First-principles data

a (010)-oriented orthorhombic Bi$_{2}$PdCs$_{2}$ surface (space group Cmcm) (film thickness 15.1 Å) was studied in HSE12, where its computed energy gap equals 1.14 eV.
A S$_\text{i}$[0] center in tetragonal In$_{5}$S$_{8}$ (space group I$\bar{4}$m2) (supercell of 26 atoms) was studied in optB88-vdW, where its density of states within about 0.4 eV of the Fermi energy equals 0.091 states/eV per atom.
Within vdW-DF-C09, BaLaAu2Sn2 (space group P-3m1) (remark: doubtful: it includes the strain energy of another functional's geometry) is found to have an enthalpy of formation of -0.80 eV/atom.
An Y$_\text{La}$ center in monoclinic RuLaSi$_{2}$ (space group P2$_{1}$/m) (1 of 8 replaced) was studied in DFT-r2SCAN, where its density of states within about 0.4 eV of the Fermi energy equals 0.388 states/eV per atom.
Within DFT-PBEsol, the (001) surface of ScZr2Bi (space group Cmcm) (4.3 Å film) is found to have a vacuum work function of 3.65 eV.
A free-standing 2D crystal of trigonal Sc$_{2}$Se$_{3}$ (space group P$\bar{3}$m1) (3-layer slab) was studied in r²SCAN+D3(BJ), where its ionization potential equals 6.60 eV.
Within r²SCAN+D4+SOC, monoclinic CuBaBSe$_{3}$ (space group C2/m) is found to have a computed energy gap of 1.18 eV.
Mn substituting for Fe in Fe2Pd5 (space group P-1) (1 in 8) was studied in DFT-r2SCAN, where its density of states within about 0.4 eV of the Fermi energy equals 0.622 states/eV per atom, its near-E$_{F}$ spin polarization equals -57.62 %, its total spin moment per cell equals 33.82 μB and its highest spin moment of any atom equals 4.183 μB.